compound	symmetry	case	method	remark	substitution energy [eV]
ZrHfGe₂As₂	#99	antimony at the arsenic position (5-fold site), 1 in 8	optB88-vdW	doubtful: it includes the strain energy of another functional's geometry	0.7
Ta₂CSeTe	#156	nitrogen at the carbon position, 1 in 7	r2SCAN+D3(BJ)	-	-0.5
TiNi3Si8	C2/m	Al substituting for Si (site 2 of 4), 1 in 24	PET-MAD-S 1.6 (machine-learned potential)	-	-0.7
chalcopyrite magnesium silicon arsenide	-	selenium at the silicon position, 1 in 8	PBEsol	-	1.9
PtSrBaGe	#160	gallium at the germanium position, 1 in 7	PBEsol	-	0.3
Cd₃BeS₄	#215	antimony at the sulfur position, 1 in 16	r2SCAN	-	3.2
Hg₂Cd₂Se₃Te	#156	phosphorus at the selenium position (next to 1 Cd and 3 Hg), 1 in 12	PBEsol	-	1.3
Sr2AuAg3Al4	C222	Si substituting for Al (site 2 of 3), 1 in 12	PBEsol	-	0.2
Ni₃Mn₂Si	#194	copper at the silicon position, 1 in 6	r2SCAN	-	2.0
Ga₂Ru₂YB	#123	manganese at the ruthenium position, 1 in 8	HSE06	doubtful: it includes the strain energy of another functional's geometry	2.9
ilmenite cadmium metastannate	#148	erbium at the tin position, 1 in 8	PBEsol	-	-2.4
rock-salt SnTe	Fm-3m	Se substituting for Sn, 1 in 16	SCAN	doubtful: it includes the strain energy of another functional's geometry	1.4
AlTi₂C MAX phase	-	platinum at the aluminum position, 1 in 8	r2SCAN+SOC	-	-0.2
MnRb₂Br₄	#139	barium at the rubidium position, 1 in 8	r2SCAN	-	0.1
MAX-phase GaV₂C	-	gold at the vanadium position, 1 in 16	r2SCAN+rVV10	-	3.7
Al₃ZnSc₃Ge₂	#157	gallium at the germanium position, 1 in 6	PBEsol	-	0.3